Within MACE-MPA-0 (machine-learned potential), TlSbF4 (space group C2) (+2% biaxial strain in the (001) plane, other dimensions held) is found to have an E(ε) − E(0) of 1.158 meV/atom and a mean in-plane normal stress in the tension-positive convention of 0.389 GPa.
K4 Ni1 P2 S8 (space group #2) was studied in r²SCAN, where its mean atomic volume equals 26.1 Å3/atom.
Within BLYP, HfAl2 (space group Cmmm) (remark: without LO-TO splitting) is found to have a highest optical phonon frequency at Γ of 292 cm-1.
InGa2AsSb2 (space group P3m1) (-1.2% biaxial strain in the (0001) plane) was studied in r²SCAN, where its a equals 4.281 Å, its lattice parameter c equals 10.73 Å, its density ρ equals 5.582 g/cm^3, its average nearest-neighbor distance ⟨d$_{NN}$⟩ equals 2.614 Å, its shortest As nearest-neighbour distance equals 2.574 Å and its maximum first-shell bond length around arsenic equals 2.636 Å.
Within PET-OMAD-S (machine-learned potential), Ag1 In1 La1 Mg4 (space group #123) (remark: doubtful: the cell and its end members may not have kept one structure) is found to have a ΔH$_{mix}$ relative to LaAgIn$_5$ (P4/mmm) and LaAgMg$_5$ (P4/mmm) of -104.7 meV/atom.
Within GGA-PBEsol, HfPt2 (space group I4/mmm) is found to have a mean atomic volume of 16.9 Å3/atom.
Na2 O6 Se1 Si1 (space group #146) (under biaxial strain of +2.25% in the (11-20) plane, other dimensions fixed) was studied in r²SCAN, where its average nearest-neighbor distance ⟨d$_{NN}$⟩ equals 1.894 Å, its shortest Si nearest-neighbour distance equals 1.785 Å and its maximum first-shell bond length around silicon equals 1.826 Å.
Au1 Cu1 Sb2 Sn2 (space group #115) was studied in HSE, where its ΔH$_{mix}$ relative to AuSnSb (F-43m) and CuSnSb (F-43m) equals 11.51 meV/atom.
Within r²SCAN, GaSiO3 (space group P-31m) is found to have an average electron effective mass of 0.39 m0.
Within GGA-PBEsol, Mg3STe2 (space group P-3m1) (+2% biaxial strain in the (10-10) plane) is found to have a calculated direct band gap of 0.943 eV.
As6 Bi1 Ga7 (space group #119) was studied in PET-MAD-S 1.6+D3(BJ) (machine-learned potential), where its bulk modulus K equals 61 GPa.
As4 Ga3 In2 N1 (space group #160) was studied in SG4, where its frequency of the lowest Γ-point optical mode (negative values denote imaginary frequencies) equals 33.37 cm-1.
ordered ZrS$_{1.5}$Se$_{0.5}$ (space group #12) was studied in AK13 (remark: doubtful), where its average electron effective mass equals 0.67 m0.
Within r²SCAN, Ga2 La1 N5 Sc2 (space group #166) is found to have an average electron effective mass of 0.51 m0.
O2 S1 Se1 Sn1 Sr2 (space group #8) was studied in r²SCAN+SOC, where its calculated electronic band gap equals 2.58 eV.
In3 Sb1 Te4 Zn1 (space group #1) was studied in r²SCAN, where its frequency of the lowest Γ-point optical mode (negative values denote imaginary frequencies) equals 51.33 cm-1.
Cd1 Fr2 H4 (space group #139) (+5.4% [001]/[110] shear strain) was studied in HISS, where its frequency of the lowest Γ-point optical mode (negative values denote imaginary frequencies) equals -205.6 cm-1.
RuB (space group P63/mmc) was studied in r²SCAN, where its mean atomic volume equals 10.1 Å3/atom.
Within HSE, P1 Y1 Zn1 (space group #187) is found to have a frequency of the lowest Γ-point optical mode (negative values denote imaginary frequencies) of 40.03 cm-1.
Within GGA-PBEsol, In2Ga2S5Se (space group C2) (remark: without LO-TO splitting) is found to have a highest optical phonon frequency at Γ of 342 cm-1.
Within GGA-PBEsol, Ag1 Br2 Cs3 (space group #139) is found to have a bulk modulus K of 10 GPa.
Ag3 In1 Sr2 (space group #8) was studied in GGA-PBEsol, where its longitudinal wave speed c$_L$ in a polycrystal equals 3.230 km/s, its S-wave velocity of the polycrystalline material equals 1.569 km/s and its θ$_D$ from the mean sound velocity equals 178.3 K.
Within vdW-DF-cx, Cu2 Ge1 Mg1 Te4 (space group #121) (pressure: 2 GPa) is found to have a mean atomic volume of 28.0 Å3/atom.
Within PET-OMat-S (machine-learned potential), Ca2 Cu1 Sr1 (space group #99) (remark: without LO-TO splitting) is found to have a highest optical phonon frequency at Γ of 154 cm-1.